Computed values

HSE06 run on FrNa2SbS4 (I-42m, tetragonal), (100) face, 11.0 Å thick finished: calculated VBM–CBM gap = 3.35 eV